Q: What does r2SCAN+D4 give for copper niobium oxide (CuNb₃O₈) (space group P2₁/c)?
A: The formation enthalpy is -2.62 eV per atom.

Q: What does PBE give for MAX-phase V₂GeC?
A: The formation enthalpy is -0.50 eV per atom.